Computed values

compound & space group & case & theory & remark & result \\
\hline
Sr3Ge2N2 & P2_1/m & neutral Vac_{N} center & DFT-r2SCAN & - & vacancy-induced change in total magnetic moment 0.00 Bohr magnetons \\
InRbSb & P-3m1 & - & r²SCAN+rVV10 & - & ΔHf -0.32 eV per atom \\
Hf3Zn2Ga10Al & C2 & - & r²SCAN+rVV10 & - & theoretical density 8.69 g/cm³; formation energy with respect to competing phases 44 meV/atom; crystal binding energy relative to isolated atoms 3.88 eV per atom; electronic DOS g(EF) 0.25 per eV per atom \\
Ir7Mg4Ge6 & Im-3m & - & DFT-r2SCAN & - & average volume per atom 15.6 Å^3/atom \\
HfAuAl & P-6m2 & - & DFT-r2SCAN & - & ΔHf -0.60 eV per atom \\
Mg3Ni2Ga & Fd-3m & (111) surface & RPBE & - & Cl adsorption energy (RPBE) -2.13 eV \\
Hf11N12 & P-1 & - & DFT-r2SCAN & - & bulk modulus B 264 GPa \\
SbTe2F6 (10-1) surface & P-1 & - & r²SCAN+rVV10 & - & VBM depth below vacuum 7.05 eV \\
AsSeS5 & P1 & - & r²SCAN+rVV10 & - & theoretical density 2.65 g/cm³; formation energy with respect to competing phases 78 meV/atom; crystal binding energy relative to isolated atoms 3.00 eV per atom \\
Cu2W2Ta2Ti (001) surface & I4/mmm & slab: large & DFT-r2SCAN & - & adsorption energy E_ads of H at the r2SCAN level -0.602 eV \\
B-site ordered inverse spinel nickel ferrite (001) surface & P4_122 & - & DFT-r2SCAN & on (001), C next to Fe, H to O & energy of dissociatively adsorbed CH4 with adjacent fragments, using the r²SCAN functional -0.02 eV \\
CoTaB2 (210) surface & Pnma & - & RPBE & - & RPBE molecular adsorption energy of N2 -0.56 eV \\
GaRh4Ge3 & R3 & - & DFT-r2SCAN & - & average volume per atom 14.3 Å^3/atom \\
TaTi7Al16O40 & Fmm2 & - & DFT-r2SCAN & - & ΔHf -3.26 eV per atom \\
CaSc2O4 & Pnma & - & DFT-r2SCAN & - & clamped-ion permittivity ε∞ computed with the r2SCAN functional 4.21 \\
LiHfS2 & R3m & - & DFT-r2SCAN & - & magnetic moment 0.00 Bohr magnetons per atom \\